Calculated properties

cubic KTaO3(110)/cubic BaSnO3(110) interface, coincidence cell 2 / r2SCAN+rVV10 with HSE06 band edges / band offset VBM(KTaO3) − VBM(BaSnO3) 0.106 eV / band offset CBM(KTaO3) − CBM(BaSnO3) 0.952 eV